wurtz-stannite Cu₂FeS₄Si, ↑↑↓↓ spin order by DFT-PBEsol => net magnetic moment 0.0 μB per atom
Nb₂S₈VW (Cmmm) by DFT-r2SCAN => net magnetic moment 0.2 μB per atom
MnCo2Mg3 (P4/mmm) by rVV10 => net magnetic moment 1.0 μB per atom
BaCrF₆ (Fm-3m) by DFT-PBEsol => net magnetic moment 0.2 μB per atom
AlCo₂Hf₂InIr₂ (P-4m2) by SCAN => net magnetic moment 0.3 μB per atom
Co₆N (P-31m), AFM stacking of FM (0001) layers by vdW-DF-C09 => net magnetic moment 0.0 μB per atom
Mn2Fe4CoNi5 (Pmm2), +1% uniaxial strain along [010], other dimensions held by DFT-HSE06 => net magnetic moment 2.0 μB per atom
In₃Mg₂MnS₈ (R-3m) by DFT (LDA) => net magnetic moment 0.2 μB per atom
Cd2CoC10N4O8H14Cl4 (P-1) by BEEF-vdW => net magnetic moment 0.1 μB per atom
NiPV₆ (Pm-3) by HISS => net magnetic moment 0.6 μB per atom
Co₂NiRu (Cm) by BLYP => net magnetic moment 0.7 μB per atom
Sc2Ni9Ga (P4/mmm), -1.2% biaxial strain in the (001) plane by DFT-PBEsol => net magnetic moment 0.1 μB per atom